{"formula": "ZrC (zirconium carbide)", "sg": "Fm-3m, #225", "case": "nickel impurity atoms dissolved, Δμ_i ≤ 0 and vacancy E_f ≥ 0 as the only bounds on the rich limits, no limits from other compounds", "xc": "PBEsol on r2SCAN geometries", "remark": "the same calculation in r2SCAN missed its lab check; this route is in doubt", "Q (V_Zr mechanism, equilibrium, Zr-rich, from the most stable site) [eV]": 12.48, "equilibrium activation energy Q for diffusion via Zr vacancies in the C-rich limit, measured from its lowest-energy site [eV]": 9.57}